| crystal | space group | case | theory | remark | result |
|---|---|---|---|---|---|
| Al4TeSe2S | R3m | - | PET-OMat-S+D3(BJ) (machine-learned potential) | - | volume 25 Å³ per atom |
| AuSbZr2O6 | P4/mmm | - | HSE03 | doubtful: the step to a band edge, which was taken from another method's bands, may not hold here | computed minimum direct band gap 1.173 eV |
| SnSiGe2 | R3m | +3% isotropic strain within the (0001) plane | SevenNet-l3i5 (machine-learned potential) | - | volume 26 Å³ per atom |
| HfTe2 | - | two-dimensional crystal | r²SCAN | without LO-TO splitting | highest Γ-point phonon frequency 184 cm⁻¹ |
| Ti4HfN5 | I4/m | uniaxial strain ε = +3% along [001] | GGA-PBE | - | computed E_g 0.0 eV |
| Ba2TiSnO6 | P4/mmm | -1% biaxial strain in the (110) plane | GGA-PBE | - | unit-cell edge length a 4.111 Å; unit-cell parameter c 8.115 Å; calculated density 6.506 g/cm^3; average nearest-neighbour interatomic distance 2.182 Å; d_min(Ti–first shell) 1.951 Å; longest Ti–neighbour distance in the first coordination sphere 2.055 Å |
| Zr2VCN2 | Immm | - | GGA-PBEsol | - | density of electronic states g(E) within roughly 0.2 eV on either side of the Fermi level 0.495 states/eV per atom; maximum site-projected spin moment 0.000 μ_B |
| SnVS4 | - | two-dimensional crystal, under an in-plane biaxial strain of +1% | PET-OMat-S (machine-learned potential) | - | ΔE vs. the undeformed cell 1.855 meV per atom; average in-plane stress (tensile positive) 0.797 N/m |